Computed values

Formula, Case, Functional, Remark, Energy required for desorption of the etch product [eV]
α-AlF3(01-12) at its fivefold site, "reaction Al(dmae)* + 2 F* → Al vacancy + AlF2(dmae)(g) (dmae = 2-dimethylaminoethoxide) at a top Al atom (originally bonded to 5 F), 1.92 nm² cell", HSE06-D3(BJ)//r²SCAN+rVV10, not checked against measurements, 5.23
fluorinated monoclinic ZrO₂(-111) surface at a F coverage of 18.0 nm⁻², "reaction ZrI4* → Zr vacancy + ZrI4(g) at a top Zr atom (originally bonded to 6 F; already out on the surface, 6.4 Å from its lattice site), in a rebuilt form of the surface, 1.33 nm² cell", r²SCAN+rVV10, "not checked against measurements; a state may be metastable; includes a rearrangement of the surface; the surface has many rebuilt forms, and lower ones may exist; the surface is metastable, as it has a lower form", 2.08
GaF3(01-12) at its sixfold site, "reaction Ga(C2H5)3* → Ga vacancy + Ga(C2H5)3(g) at a top Ga atom (originally bonded to 6 F), 2.01 nm² cell", r²SCAN+rVV10, not checked against measurements; a state may be metastable, 3.03